According to PBEsol, the band of the C-H stretch of CH3 bonded to Mo and Si (the higher in wavenumber of 2 such; 2 modes per cell) at the reacting site before the step Cl* + SiMe3* → SiMe3Cl (earlier: SiMe3Cl dissociates at its bond to Cl) on bare Mo(110) (1.1 nm² cell) has a mean length of the stretching bonds of 1.103 Å.
At the harmonic transition-state theory on rev-vdW-DF2 level, the reaction RhCl(CO)2* → RhCl(CO)* + CO* on Si-terminated MnP-type RhSi(011) (axes b < a < c) precovered with 7.6 Cl per nm² (surface cell area 1.58 nm²) (remark: this method missed its lab check on clean surfaces' barriers; the layer rearranges into a higher form than its reference, and a lower one may exist; any barrier to entering the layer is left out; may be too fast, as any rise to the separated fragments isn't counted) shows a log10 of the reaction probability per collision from the gas (300 °C, if the layer doesn't block it) of 0.0.
According to r2SCAN on r2SCAN+rVV10 geometries, a C atom (bonded to 2 F and 2 C; C-F 1.33 Å, C-C 1.57 to 1.58 Å; one of 3 alike) of intact adsorbed octafluorocyclobutane on pristine β-Si$_3$N$_4$(0001) (surface coverage 0.67 nm⁻²) (remark: the surface is metastable, as it has a lower form; at best metastable, as a reacted form is lower) has a Bader charge of C (ground state) of 1.35 e and a range of the initial-state C 1s shifts over the like atoms (highest less lowest) of 0.18 eV.
At the r2SCAN on HSE06 geometries level, an iron dopant on a magnesium site in periclase (MgO) (charge 0, S = 2, approximately C2h symmetry) shows a net spin on all the Fe atoms of 3.62 electrons, a net spin on all the Mg atoms of 0.01 electrons and a net spin on all the O atoms of 0.36 electrons.
According to LAK ΔSCF on r2SCAN geometries, an O atom (bonded to 1 Si at 1.69 Å and 3 Hf at 2.22 to 2.46 Å; bonded to the added Si; 4.3 Å into the monoclinic HfO2(010) from the electrode's outer plane) at Si on Hf's site (3.6 Å into the monoclinic HfO2(010) from the electrode's outer plane) in a stack of monoclinic HfO2(010) between TiN(001) electrodes with 3.7 more O per nm² (remark: atoms' shifts narrowly missed their lab check; one small model of the interface; includes a wider rearrangement of the stack; the shift's zero is unsure by a few tenths of an eV) has a core-level O 1s binding-energy shift (relative to the mean line 3 to 5.5 Å from the metal in the monoclinic HfO2(010) without the defect) of 1.31 eV.
According to r2SCAN on r2SCAN+rVV10 geometries, a C atom (in C4H10In; bonded to 3 H and C; one of 2 alike) of the adsorbed product of the step O-H* + InEt3 → O-InEt2* + C2H6 on hydroxylated (0001) slab of wurtzite ZnO (bridging OH: 5.6 nm⁻²) (surface coverage 0.92 nm⁻²) (remark: the slab has an unscreened polarization field; the product may have lower forms) has a Bader charge of C (ground state) of 0.12 e, a Bader charge of C (with the core hole, counting its charge) of -1.11 e, an adsorbate's gain of Bader electrons with the core hole (which overstates the charge transfer) of 0.11 and a range of the initial-state C 1s shifts over the like atoms (highest less lowest) of 0.09 eV.
At the rev-vdW-DF2 level, the reaction TiCpCl2* → TiCl2* + (Cp)* on Si/Ti-terminated C54-TiSi2(131) (axes a < b < c) (remark: the barrier may be too low, as DFT didn't follow the whole path; a much lower path may exist; DFT didn't follow the whole path) shows a Ti-C distance in the transition state (breaking bond) of 3.28 Å, a magnitude of the transition state's imaginary frequency (rigid slab) of 26 cm-1, a net Bader charge on the adsorbate in the transition state of -0.45 e and a zero-point correction to the forward barrier of -0.05 eV.
At the HSE06 on r2SCAN geometries level, an O atom (bonded to 1 In and 2 Ga; 3.58 Å from the defect) at an O vacancy (charge +2; the missing O was bonded to 3 In; nearest metals In at 2.2 Å, In at 2.4 Å, In at 2.7 Å, Ga at 2.8 Å and Zn at 3.3 Å) in amorphous indium gallium zinc oxide with an atomic ratio of In:Ga:Zn = 2:3:1 (remark: such values missed their lab check; a learned potential made the glass) shows a quadrupole coupling C_Q of ¹⁷O of 4.28 MHz.
According to r2SCAN+rVV10, a C atom (bonded to H, O and 2 C) of intact adsorbed AlMe2(OiPr) on clean (010)-oriented NiSi surface (Pnma convention, b shorter than a and c) (surface coverage 0.44 nm⁻²) (remark: the thin slab distorts; the surface is metastable, as it has a lower form; at best metastable, as a reacted form is lower) has a bond length C-H of 1.10 Å, a bond length C-O of 1.48 Å, a bond length C-C of 1.51 Å and a height above the adsorbate-free surface's top heavy atom of 2.5 Å.
According to LDA, ZnS (wurtzite), Mg content 8.33% of cation sites (stress-free, single Zn$_{44}$Mg$_4$S$_{48}$ special quasirandom structure, lowest-barrier path found without constraints for polarization reversal in 48 formula units) (remark: not checked against measurements) has a switching barrier of 84.7 meV per formula unit.
At the r2SCAN level, GaN (wurtzite), Mg content 16.7% and Si content 16.7% of cation sites ((0001) thin film, 0% epitaxial strain, one Ga$_{32}$Mg$_8$Si$_8$N$_{48}$ SQS supercell, lowest unconstrained path found for ferroelectric switching of 48 f.u.) (remark: not checked against measurements) shows a switching barrier of 95.9 meV per formula unit.
According to r2SCAN, an O atom (bonded to 2 In and 2 Zn; 3.09 Å from the defect) at an O vacancy (charge +2; the missing O was bonded to 4 Zn; nearest metals Zn at 2.5 Å, Zn at 2.6 Å, Zn at 2.6 Å, Zn at 2.9 Å and Zn at 3.0 Å) in amorphous indium gallium zinc oxide with an atomic ratio of In:Ga:Zn = 5:1:6 (remark: such values missed their lab check; a learned potential made the glass) has a quadrupole coupling C_Q of ¹⁷O of 4.53 MHz and a field-gradient asymmetry η of 0.14.
According to PBEsol on HSE06 geometries, a defect pair of a sulfur dopant on a nitrogen site and a sulfur dopant on a nitrogen site in wurtzite AlN in #186 (charge -1, spin 1/2, about Cs symmetry, nucleus: N with 4 Al at 1.85 to 1.91 Å, 3.25 Å from the atom with the most spin) has an isotropic ¹⁴N hyperfine coupling a of 31.0 MHz, an axial ¹⁴N hyperfine coupling b (A∥ = a + 2b) of 1.84 MHz, a quadrupole coupling eQVzz/h of ¹⁴N of -0.12 MHz and a net spin on the atom (in its Voronoi cell) of 0.055 electrons.
According to r2SCAN-D4//ωB97X-D3(BJ), the gas-phase dissociative ionization e⁻ + ZrH(iPr)3 → Zr(iPr)3 + H⁺ + 2 e⁻ (remark: not checked against measurements) has a thermochemical threshold energy at 0 K of 16.78 eV.
At the harmonic transition-state theory on optB88-vdW//rev-vdW-DF2 level, splitting of chemisorbed CH$_3$C(O)CHC(CH$_2$)O into adsorbed CH$_3$CCHC(CH$_2$)O and an oxygen adatom on Al-terminated NiAl(100) (remark: the same calculation in rev-vdW-DF2 missed its lab check on barriers) shows a log10 of the forward rate constant in s⁻¹ (200 °C) of 9.0, a log10 of the forward rate constant in s⁻¹ (300 °C) of 9.8, a log10 of the forward rate constant in s⁻¹ (400 °C) of 10.3 and a log10 of the backward rate constant in s⁻¹ (300 °C, per site at unit coverages) of 4.8.
At the transition-state theory on r2SCAN+rVV10 level, the reaction H2O → OH* + H* (dissociative adsorption) on bare Au(111) (1.16 nm² cell) (remark: this method missed its lab check on barriers) shows a log10 of the rate of crossing the barrier in s⁻¹ (from the gas at 1 Torr, per free site, 100 °C) of -15.7, a log10 of the rate of crossing the barrier in s⁻¹ (from the gas at 1 Torr, per free site, 200 °C) of -11.9, a log10 of the rate of crossing the barrier in s⁻¹ (from the gas at 1 Torr, per free site, 300 °C) of -9.4, a log10 of the rate of crossing the barrier in s⁻¹ (from the gas at 1 Torr, per free site, 400 °C) of -7.6, a log10 of the rate constant of crossing the barrier in s⁻¹ (from the adsorbed state, 100 °C) of -10.7 and a log10 of the rate constant of crossing the barrier in s⁻¹ (from the adsorbed state, 200 °C) of -6.1.
According to HSE06, an O vacancy near the interface of orthorhombic HfO2(100) on amorphous SiO2 (4.5 Å into the orthorhombic HfO2 from interface 1, at a site bonded to 3 Hf) (remark: one site in one model; this method missed its lab check) has an isotropic Hf-177 hyperfine coupling of the atom with the most spin (charge state +1) of 126.1 MHz.
At the PBEsol level, a cluster of 3 Cu atoms on Si(111) with each top Si atom bonded to one CH$_3$ (lowest total energy among the structures sampled, no cluster-surface reaction) (remark: the same calculation in r2SCAN+rVV10 missed its lab check; an atom lies within the surface; may include a change of the surface itself; the lowest form lies wholly beneath the top layer; a much lower form may have been missed; rests on an intact structure that is metastable against reacting with the surface; the flat form may be barely stable, or a saddle; the flat form isn't level) shows a binding energy per atom against isolated adatoms (positive if bound) of 0.08 eV and an energy to detach one atom as an isolated adatom of 0.21 eV.
At the LDA on r2SCAN+rVV10 geometries level, a free-standing (101) film of 6 cation layers cut from rutile (P42/mnm) TiO2 (2×1 cell, with 1 × (3 O replaced by 2 N) on each face per 50 Å² cell) (remark: not checked against measurements; these methods wrongly put other TiO2 phases below rutile) shows an energy relative to the bulk rutile (P42/mnm) phase and free NH3 and H2O at 0 K of 611.3 meV per cation.
According to r2SCAN on HSE06 geometries, La on Zr's site next to a vacancy of O in HfZrO4 in Pc (polar orthorhombic phase, Hf and Zr in alternate (001) planes, charge 0, spin 1/2, on the O site with 1 Hf and 2 Zr at a mean 2.11 Å, about C1 symmetry, nucleus: O with 2 Zr at 2.11 to 2.34 Å and 2 Hf at 2.16 to 2.20 Å, 2.2 Å from the atom with the most spin) (remark: in a test radical the isotropic part was over 25% off the all-electron value) has an isotropic ¹⁷O hyperfine coupling a of -17.8 MHz and an axial ¹⁷O hyperfine coupling b (A∥ = a + 2b) of -5.60 MHz.
According to PBEsol, the band of the antisymmetric Si-C stretch of CH3 bonded to Si (mixed with the rock of CH3 bonded to Si; 2 modes per cell) at the reacting site after the step SiMe3(NMe2) → SiMe3* + NMe2* on Al$_2$O$_3$(0001) (α phase, bare surface) (cell area 1.4 nm²) (remark: not checked against measurements; other bonds also changed, which the equation doesn't show; the product may have lower forms) has an infrared intensity (per cell, field normal to the surface) of 20 km/mol.
According to r2SCAN, an O atom (bonded to 1 Ga and 3 Zn; 3.77 Å from the defect) at interstitial H (charge -1; as a hydroxyl; nearest metals Ga at 2.4 Å, Zn at 2.5 Å, Zn at 2.5 Å, Ga at 2.8 Å and Ga at 3.0 Å) in a-Ga-Zn-O (cation ratio Ga:Zn = 1:1) (remark: such values missed their lab check; a learned potential made the glass; metals trap two of the electrons) has a quadrupole coupling C_Q of ¹⁷O of -1.68 MHz and a field-gradient asymmetry η of 0.84.
According to r2SCAN on r2SCAN+rVV10 geometries, the adsorbed product of the step MeOH → OMe* + H* (MeOH dissociates at a bond to H) on 0.5 ML O(3-fold hollow)/W(110)-(2×1) (surface coverage 0.88 nm⁻²) (remark: the product may have lower forms) has a work function with the adsorbate of 4.63 eV.
According to HSE06, an O vacancy near the interface of HfO2/SiO2 on Si(001) (model 2) (1.0 Å on the a-SiO$_2$ side of interface 3, the second one between SiO$_2$ and HfO$_2$, site bonded to 2 Si atoms) (remark: one site in one model; one charge is only metastable; this method missed its lab check) has a transition level above valence band of Si (+1/0) of -0.63 eV, a transition level below conduction band of Si (+1/0) of 1.76 eV, a transition level above valence band of amorphous HfO2 (+1/0) of 2.11 eV, a transition level below conduction band of amorphous HfO2 (+1/0) of 3.44 eV, a transition level above valence band of amorphous SiO2 (+1/0) of 2.97 eV and a transition level below conduction band of amorphous SiO2 (+1/0) of 4.50 eV.
At the harmonic transition-state theory on RPBE//rev-vdW-DF2 level, the reaction Ni(CH2CHCH2)(Cp)* + H* → Ni(CH2CHCH2)* + CpH* on Al-terminated Ni2Al3(10-11) (remark: the path may rise further; only an estimate, as no saddle converged) shows a log10 of the forward rate constant in s⁻¹ (200 °C, per site at unit coverages) of 3.9, a log10 of the forward rate constant in s⁻¹ (300 °C, per site at unit coverages) of 5.3, a log10 of the forward rate constant in s⁻¹ (400 °C, per site at unit coverages) of 6.2 and a log10 of the backward rate constant in s⁻¹ (300 °C, per site at unit coverages) of -12.6.
At the RPBE on rescaled r2SCAN geometries level, brittle cleavage along a (0001) sheet of Y solutes occupying Ru lattice sites in hexagonal Ru in #194 (1 Y per 4 primitive in-plane unit cells (planar density 3.95 × 10¹⁴ cm⁻²), electrically neutral cell, fracture plane between layers initially 2.13 Å apart) (remark: not checked against measurements) shows a change in the rigid work of separation per Y atom (from the pure crystal's) of -1.25 eV, a peak traction (in rigid separation, estimated at r2SCAN's peak opening) of 28.3 GPa and a relative change in the peak traction (from the pure crystal's, estimated at r2SCAN's peak opening) of -18.8 %.
At the rev-vdW-DF2 level, the reaction CN* → C* + N* on Al/Co-terminated CoAl(110) precovered with 6.6 AlCl per nm² (0.91 nm² cell) (remark: not checked against measurements; an adsorbed state may be short-lived) shows a reaction energy (each species adsorbed separately) of 0.38 eV.
According to a mean-field microkinetic model on rev-vdW-DF2 (worse than guessing on published processes), Mo$_5$Si$_3$ grown by thermal ALD on Si-terminated Mo$_5$Si$_3$(110) from Mo((CH$_3$)$_3$CN)2(N(CH$_3$)$_2$)2 and SiH$_2$I$_2$ in sequence (doses: 10 Pa for 2 s then 100 Pa for 10 s, with 5 s purges) (remark: this model missed its lab check; growth from the precursor alone may be false; the model has no sink for the precursor's carbon, so any that stays limits growth; some by-products' volatility is assumed; saturation is unsure, as dense layers rebuild the surface; no growth of Mo5Si3, with solid SiC favoured; that may be false, as this functional puts deposition too far uphill) has a net Mo growth per cycle (100 °C) of 0.00 atoms/nm² and a net Si growth per cycle (100 °C) of 0.00 atoms/nm².
According to HISS + transition-state theory with a kT/h prefactor, an N vacancy near the interface of SiO2 on the polar faces of Al0.25Ga0.75N (5.9 Å into the Al0.25Ga0.75N from interface 2, the N face, (000-1), of Al0.25Ga0.75N against SiO2, total charge +1, reaction: the N vacancy + H2 → 2 H on its cations) (remark: one path at one site in one model; the H2 is bound to the site; not checked against measurements) has a log10 of the zero-point-corrected reverse rate per second (at 125 °C) of -18.6 and a log10 of the zero-point-corrected reverse rate per second (at 400 °C) of -5.5.
At the r2SCAN with half a core hole level, an O atom (neighbours Ga at 1.81 Å (which has 4 O), Ga at 1.86 Å (4 O), Zn at 1.97 Å (4 O)) in amorphous indium gallium zinc oxide with an atomic ratio of In:Ga:Zn = 1:3:2 (pristine structure from quench run 6, 1 eV line broadening, absolute energy scale set by the measured peak of ZnO) (remark: not checked against measurements; a learned potential made the glass) shows a peak cross-section of the O K-edge absorption (the only peak) of 1.13 Mb.
At the r2SCAN level, a defect pair of a sulfur dopant on an oxygen site and a nitrogen dopant on an oxygen site in monoclinic HfO$_2$ (charge +1, at a 3-fold site of O, C1 symmetry, local vibrational mode: the only one) (remark: its lab check passed, but had no case like this; may lie within the host's longitudinal optical band) shows a harmonic wavenumber of 844 cm-1 and a harmonic wavenumber (³⁴S in place of ³²S at the defect's S) of 841 cm-1.
According to r2SCAN+rVV10, the reaction O-H* + O-GeMe3* → (O)2GeMe2* + CH4 (later ligand exchange; following O-H* + GeMe4 → O-GeMe3* + CH4; the grafted Ge is bonded to one O of the surface) on a-SiO$_2$ at a surface coverage of 4.1 OH/nm² (1.45 nm² supercell) (remark: one patch of a glass that a learned potential made) has a H-C distance at the transition state (a bond that the reaction forms) of 1.17 Å, a Ge-O distance at the transition state (a bond that the reaction forms) of 2.77 Å, a O-H distance at the transition state (a bond that the reaction breaks) of 1.66 Å and a Ge-C distance at the transition state (a bond that the reaction breaks) of 2.40 Å.